## SiTeS [C2/m], (001) facet
r2SCAN+rVV10 results
ionization energy: 5.80 eV

## Sr2ScTaO6 [P21/c]
DFT (r2SCAN) results
shear modulus: 91 GPa
Young's modulus: 231 GPa